First-principles data

formula; symmetry; theory; mean electron effective mass [electron masses]
Sr3Mg2Ag2P4 (strontium magnesium silver phosphide); P-3m1; BLYP; 0.41